Simulation summary

La4Pt6ZnHgSn8 [I-42m]; DFT-PBEsol; mean atomic volume: 23 A^3/atom
Cd₂SrBaSb₂Br₂ [P2/m]; PET-MAD-S 1.6 (machine-learned potential); mean atomic volume: 34 A^3/atom
OsKOCl₄ [P1̄]; rev-vdW-DF2 (remark: doubtful: it relaxed to a cell whose proportions differ from the given one's by over 8%); mean atomic volume: 22 A^3/atom
TaAl₂NaO₆ [R3̄]; N12; mean atomic volume: 11 A^3/atom
Cu₃AlTi [R3m]; EAM (force field); mean atomic volume: 14 A^3/atom
FeCoPd4Ni5 [Cm]; DFT-PBEsol; mean atomic volume: 12 A^3/atom
PbGe₅Se₆ [P6̄2m]; DFT (r2SCAN); mean atomic volume: 24 A^3/atom
W2Mo3S9Se [Cm]; PET-OMat-S+D3(BJ) (machine-learned potential); mean atomic volume: 18 A^3/atom